CsSrMnI6 [P1, triclinic] by r2SCAN+U+rVV10 => energy of formation -1.30 eV per atom